Calculated properties

Formula & System & Functional & Remark & Isotropic C-13 hyperfine coupling of the atom with the most spin (charge state +1) [MHz] \\
\hline
Si on C's site near the interface of nitrided SiO2 on the polar faces of 4H-SiC & 3.1 Å into the 4H-SiC from interface 2, the C face, (000-1), of 4H-SiC against nitrided SiO2, at a site bonded to 4 Si & HSE06 & one site in one model; this method missed its lab check & 100.1 \\